Computed values

WRu2Ni (I4/mmm) was studied in HISS, where its lowest Γ-point phonon frequency excluding acoustic modes (imaginary reported as negative) equals 157.8 cm-1.